r2SCAN+rVV10 gives monoclinic Au2 Cs2 P2 S6 (C2/m, #12) a distance to the next valence band of 0.16 eV.